Computed values

We ran r2SCAN+rVV10 on the band of the scissor of CH2 bonded to C and N (mixed with the antisymmetric deformation of CH3 bonded to C; the higher in wavenumber of 2 such; one mode per cell) at the reacting site after the step Hf(NEtMe)4 → Hf(NEtMe)3* + NEtMe* on clean β-Si3N4(0001) surface (A_cell = 1.5 nm²) (remark: such values missed their lab check in r2SCAN+rVV10; the product may have lower forms) and found that its band position (harmonic approximation) is 1481 cm^-1.
When the band of the O-H stretch of hydrogen-bonded OH bonded to two Al (the 2nd highest in wavenumber of 3 such; 3 modes per cell) at the reacting site after the step O-H* + MoF6 → O-MoF5* + HF on hydroxylated α-Al2O3(0001), with 15.3 bridging OH per nm² (1.4 nm² cell) is calculated with DFT-PBEsol (remark: such values missed their lab check in r2SCAN+rVV10; the product may have lower forms), the ω_harm (intensity-weighted mean) is 3613 cm^-1.
When Sc on Si's site next to interstitial C in 4H-SiC in P63mc (4H polytype, charge -1, Cs symmetry, local vibrational mode: the 2nd highest of 3, mainly a stretch of Si-C) is calculated with DFT (r2SCAN) (remark: may lie within the host's longitudinal optical band), the harmonic wavenumber ν̃ is 986 cm^-1 and the harmonic frequency with ¹³C substituted for ¹²C at the defect C atom is 972 cm^-1.
We ran r2SCAN+rVV10 on the band of the bend of OH bonded to Si (mixed with the motion of the slab's own bonds; Si-O stretch of OH bonded to Si; 2 modes per cell) at the reacting site before the step O-H* + Hf(MeCp)2Me(OMe) → O-Hf(MeCp)2(OMe)* + CH4 on (101) surface of α-cristobalite SiO2 with 4.9 Q³ silanols/nm² (A_cell = 1.6 nm²) (remark: such values missed their lab check in r2SCAN+rVV10) and found that its ω_harm (intensity-weighted mean) is 982 cm^-1 and its harmonic vibrational frequency upon H-to-D isotopic substitution is 770 cm^-1.
We ran rev-vdW-DF2 on the band of the bend of SiH bonded to three Si (2 modes per cell) at the reacting site before the step Si-H* + HfCl4 → Si-HfCl3* + HCl on Si(110), with one H on each top Si atom (1.3 nm² cell) and found that its ω_harm (intensity-weighted mean) is 607 cm^-1.
When the band of the torsion of OH bonded to Ge (2 modes per cell) on germanium (100)-(2×1) surface with one OH group and one hydrogen atom per dimer and the groups lined up on one side of the row (A_cell = 1.3 nm²) is calculated with DFT-PBEsol, the ω_harm (intensity-weighted mean) is 279 cm^-1.
When a Ta–H defect pair (Ta_Hf–H_i) in baddeleyite-type HfO2 (charge 0, C1 symmetry, local vibrational mode: the highest of 3, mainly a stretch of Ta-H) is calculated with PBEsol at r2SCAN's lattice, the harmonic wavenumber ν̃ is 1780 cm^-1.